First-principles data

| compound | space group | functional | remark | mixing energy relative to WS2 and WTe2 in the R3m structure [meV/atom] |
|---|---|---|---|---|
| WTeS | Cm, No. 8 | PBE | doubtful: it includes the strain energy of another functional's geometry | 16.30 |